Na<sub>2</sub>PdO<sub>2</sub> [#71], C substitutional on O (C<sub>O</sub>)
functional: DD-RSH-CAM
remark: further charges may be stable
(+/2+) CTL above the VBM: 1.53 eV
(+/2+) CTL below the CBM: 3.33 eV
(0/+) CTL above the VBM: 1.76 eV
(0/+) CTL below the CBM: 3.10 eV
(-/0) CTL above the VBM: 2.89 eV
(-/0) CTL below the CBM: 1.96 eV

(01-11) Mg<sub>3</sub>Ta<sub>6</sub>O<sub>11</sub> surface [#164], terminated by Mg over Ta
functional: r²SCAN
work function φ: 1.6 eV

zinc-blende ZnS, Ni<sub>i</sub> migration, neutral
functional: HSE06
remark: this method missed its lab check
energy barrier for migration in three dimensions: 0.72 eV

Ba<sub>5</sub>Si<sub>2</sub>N<sub>6</sub> [#19], Co substitutional on Si (Co<sub>Si</sub>), 4a site at (0.19, 0.63, 0.81)
functional: HSE06
(+/2+) CTL above the VBM: 0.10 eV
(+/2+) CTL below the CBM: 2.37 eV
(0/+) CTL above the VBM: 0.88 eV
(0/+) CTL below the CBM: 1.59 eV
(-/0) CTL above the VBM: 0.97 eV
(-/0) CTL below the CBM: 1.50 eV

CoVSe<sub>2</sub> [#115]
functional: r2SCAN+rVV10
magnetic moment: 0.0 Bohr magnetons per atom

(11-20) Nd(HCO<sub>2</sub>)<sub>3</sub> surface [#160], terminated by O over H, C and O, from the bulk band edges
functional: HSE06
remark: 4f levels left out
VBM depth below vacuum: 7.8 eV

BiGaTeO<sub>6</sub> [#149], F substitutional on O (F<sub>O</sub>)
functional: HSE06
(-/+) CTL above the VBM: 2.19 eV
(-/+) CTL below the CBM: 1.39 eV

LiN<sub>3</sub> [#12], P substitutional on N (P<sub>N</sub>), Wyck. 2d, x/a = 0, y/b = 0.5, z/c = 0.5
functional: HSE06
(0/+) CTL above the VBM: 0.63 eV
(0/+) CTL below the CBM: 4.39 eV
(-/0) CTL above the VBM: 2.83 eV
(-/0) CTL below the CBM: 2.19 eV
(2-/-) CTL above the VBM: 4.40 eV
(2-/-) CTL below the CBM: 0.62 eV